rev-vdW-DF2 predicts that the reaction Ti(N(CH3)2)(NH2)(Cp)* → Ti(NH2)(Cp)* + N(CH3)2* on N/Ti-terminated TiN(100) has a Ti-N distance in the transition state (breaking bond) of 3.10 Å, a magnitude of the transition state's imaginary frequency (rigid slab) of 167 cm-1, a net Bader charge on the adsorbate in the transition state of -0.38 e and a zero-point correction to the forward barrier of -0.06 eV.